Calculated properties

r²SCAN+rVV10//rev-vdW-DF2 gives the (111) surface of HfSi (hafnium monosilicide) (Pnma, orthorhombic) (outer planes as cut: Hf/Si/Hf/Hf at depths of 0.0/0.1/0.4/0.7 Å, axes: 6.9 × 3.8 × 5.2 Å) (remark: not checked against measurements) a work function of 4.02 eV.
RPBE gives Ru(0001) with a top layer of composition Ru0.75Cr0.25 (remark: the added element's arrangement is assumed) a work function of 4.68 eV.
DFT-PBEsol predicts that the (6 -1 1) free surface of RuAl (ruthenium aluminide) (Pm-3m, cubic) (unreconstructed, vicinal to Al-ended (100), lowest-energy edge termination in PBEsol at midway chemical potentials, whose least coordinated atom is Al with 6 neighbours, stoichiometric) (remark: not checked against measurements) has a work function of 3.72 eV.
r²SCAN+rVV10//rev-vdW-DF2 predicts that a (102)-oriented Rh₂Si surface (Pnma, orthorhombic) (outer planes as cut: Rh/Rh/Rh/Rh at depths of 0.0/0.4/0.6/0.7 Å, axes: 5.5 × 3.9 × 7.4 Å) (remark: not checked against measurements) has a work function of 4.62 eV.
r²SCAN+rVV10 predicts that one layer of pseudomorphic Nb on Mo(110) (remark: the added element's arrangement is assumed) has a work function of 4.74 eV.
DFT-PBEsol gives W(110) under 1.5% of biaxial tension a work function of 4.86 eV.
optB88-vdW//rev-vdW-DF2 gives the (211) surface of Al3Sc (Pm-3m) (outer planes as cut: Al2/AlSc/Al2/AlSc at depths of 0.0/0.8/1.7/2.5 Å) (remark: not checked against measurements) a work function of 4.30 eV.
RPBE//rev-vdW-DF2 predicts that the (110) surface of NiSi₂ (nickel disilicide) (Fm-3m, cubic) (remark: not checked against measurements) has a work function of 4.52 eV. As measured, NiSi2 (Fm-3m) has a work function of 5.03 eV.